[LAK] CoNi2Ga [P4/mmm] (remark: doubtful: it includes the strain energy of another functional's geometry): formation energy = -0.14 eV per atom
[r²SCAN] In4BiSb2Se [I-42m]: density of states within about 0.4 eV of the Fermi energy = 0.278 states/eV per atom, highest Γ-point phonon frequency of the simulation cell = 165.3 cm^-1, enthalpy of mixing ΔH_mix from the I-42m end members In4Sb3Se and In4Bi3Se = -2.049 meV/atom
[GGA-PBEsol] SrSe2 [C2/c]: mean atomic volume = 28.0 Å³/atom
[GGA-PBEsol] CaZn4SeTe4 [Imm2]: orientationally averaged effective hole mass (harmonic average) = 0.610 m_0
[MACE-MPA-0 (machine-learned potential)] AgCuGa4 [P4/mmm] (remark: without LO-TO splitting): highest optical phonon frequency at Γ = 182 cm^-1
[r²SCAN] Y2NiZnSi2 [Pmm2], at 7.5 GPa: density of states within about 0.2 eV of the Fermi energy = 0.550 states/eV per atom
[HSE] Ca2Cu2PAs [P-6m2]: bulk modulus = 71 GPa
[GGA-PBEsol] Sr2Au2MgO2Se2 [I4/mmm]: C44 = 28.86 GPa, ν (Hill average) = 0.308, longitudinal wave velocity of the polycrystalline aggregate = 3.978 km s⁻¹, transverse acoustic velocity v_T in polycrystalline form = 2.095 km s⁻¹, elastic Debye temperature θ_D = 267.0 K
[DFT-LDA] SnCu [R-3m]: density of states within about 0.2 eV of the Fermi energy = 0.351 states/eV per atom, energy relative to the P63/mmc phase = 198.8 meV/atom
[PET-OMat-S (machine-learned potential)] Sr2PtAuZn2Si4 [C222]: G_H = 43.43 GPa, Hill-averaged Young's modulus = 110.4 GPa, highest Γ-point phonon frequency of the simulation cell = 368.7 cm^-1, enthalpy of mixing ΔH_mix from the I-4m2 end members SrAuZnSi2 and SrPtZnSi2 = -3.810 meV/atom, ν (Hill average) = 0.272, longitudinal wave velocity of the polycrystalline aggregate = 4.438 km s⁻¹
[PBE0] Al4PAs2Sb [R3m], +3% uniaxial strain along [0001]: computed direct band gap = 1.911 eV
[LDA+SOC] Ga2Al2Sb3As [Pmm2] (remark: doubtful: it includes the strain energy of another functional's geometry): formation energy = -0.17 eV per atom
[PET-MAD-S 1.6 (machine-learned potential)] MgCdSi2P4 [I-4]: formation energy = -0.40 eV per atom
[LAK] ZrSe [P4/nmm]: density of states within about 0.4 eV of the Fermi energy = 0.547 states/eV per atom
[HSE03] Ta3W2Nb [P4/mmm]: density of states within about 0.2 eV of the Fermi energy = 0.888 states/eV per atom
[r²SCAN] MgAg2GeS4 [I-42m]: mean atomic volume = 22.4 Å³/atom